## Fm-3m CaF2(111) on P63/mmc Al5C3N(0001)
r2SCAN+rVV10 results
interface separation energy: 0.452 J/m²
shortest distance across the interface: 1.87 angstrom
interface dipole: -1.03 eV

## Ag(110)/Zr3Te(110) stack
r2SCAN+rVV10 results
interface separation energy: 3.07 J/m²
shortest distance across the interface: 2.78 angstrom
contact potential difference Φ(Ag) − Φ(Zr3Te): 0.617 eV